According to PBEsol, Zr<sub>5</sub>Te<sub>4</sub> (I4/m, tetragonal) has a formation energy from the elements of -0.92 eV atom⁻¹. At the HSE06 level, ordered Cd<sub>0.5</sub>Mg<sub>0.5</sub>Se (Cm, monoclinic) (same cell size and shape as CdMnSe<sub>2</sub>) shows a computed bandgap of 2.50 eV.